- AlNbO4 in Cmmm, +3% axial strain in the [001] direction: DFT (r2SCAN) average volume per atom 10.6 Å^3/atom
- GaTe, atomically thin sheet: HSE03 E_vac − E_VBM 5.62 eV
- rock-salt ZnO in Fm-3m, +1% axial strain in the [110] direction: rigid-ion Morse (force field) lowest zone-center optical phonon frequency (negative if imaginary) 314.5 cm-1
- Ag3Sb in P-6m2: PET-OMAD-S (machine-learned potential) ΔE relative to Pmmn 131.7 meV/atom